Calculated properties

1. α-cristobalite SiO2(101) slab with single (Q3) silanols at a coverage of 4.9 nm⁻², C atom (in C8H21HfN2O2; bonded to 3 H and C; one of 2 alike) of the adsorbed product of the step O-Hf(NEtMe)3* + glycol → O-Hf(NEtMe)2(OCH2CH2OH)* + HNEtMe (earlier: Hf(NEtMe)4 binds at O-H and loses NEtMe as HNEtMe), at a coverage of 0.61/nm²: HSE06 ΔSCF on r2SCAN+rVV10 geometries (remark: not checked against measurements; the product may have lower forms) BE(C 1s) − BE(C 1s of C bonded to 3 H and one C in Hf(NEtMe)4 gas) -0.21 eV